DFT results

| Formula | System | Method | Remark | Adsorption energy (negative if bound) [eV] |
|---|---|---|---|---|
| (2,4-dimethylpentadienyl)(ethylcyclopentadienyl)ruthenium adsorbed on amorphous SiO2 with 2.1 OSiMe3 and 2.1 OH per nm² | coverage 0.69 per nm², intact | r2SCAN+rVV10 | not checked against measurements; distant slab atoms move, so it may depend on the cell's size; one small patch, and a learned potential made the glass; the surface is metastable, as it has a lower form | -0.86 |
| atomic S adsorbed on bare NiAl(110) | coverage 1.08 per nm² | RPBE | the same calculation in r2SCAN+rVV10 missed its lab check | -4.45 |